When the Ti-Ru-Rh-Al compound TiRu₂RhAl₂ (space group Cmmm) (ε_[010] = -1.2%, uniaxial) is calculated with r2SCAN+SOC, the electronic density of states near the Fermi level (within about 0.2 eV) is 0.361 states/eV per atom, the strain energy Es is 1.849 meV atom⁻¹ and the axial stress under uniaxial loading (tensile positive) is -3.496 GPa.